formula  space group  method  volume [Å³ per atom]
cubic Mn₃NaO₄  Pm-3m, No. 221  PBE+U  11.0